First-principles data

K4OI2 (I4/mmm), (100) surface, 8.0 Å film by DFT (PBE) => ionization energy 2.92 eV
ordered Hf₀.₅Zr₀.₅O₂(110) (I4₁/a), 5.4 Å thin film by RPBE => ionization energy 4.96 eV
palladium (Im3̄m) by PET-MAD-S 1.6 (machine-learned potential) => elastic constant C11 157.8 GPa, elastic constant C12 181.9 GPa, elastic constant C44 102.2 GPa
Pd₇Ga₃ (C2/m) by DFT (PBE) => density of states within about 0.4 eV of the Fermi level 0.336 states/eV per atom
alpha-cristobalite silicon dioxide(001), 10.3 Å thin film by DFT (PBE) => calculated band gap 3.88 eV; vs observed: bulk SiO2 (amorphous, fused silica): band gap = 9.0 eV (298 K)
SnPtSe₄ (P2/m), sheet, layer number N = 1 by r2SCAN+SOC => ionization energy 5.83 eV
Al₃P₂As (P3m1) by PBE+D3(BJ) (remark: doubtful: it includes the strain energy of another functional's geometry) => formation energy -0.54 eV per atom
W2MoGeSi5 (Fmm2), (010) surface, 13.6 Å film by DFT (PBE) => work function 4.33 eV